Sn4P7N in R3 was studied in WC (remark: doubtful: it includes the strain energy of another functional's geometry), where its enthalpy of mixing ΔH_mix from the Pa-3 end members SnN2 and SnP2 equals 53.16 meV atom⁻¹.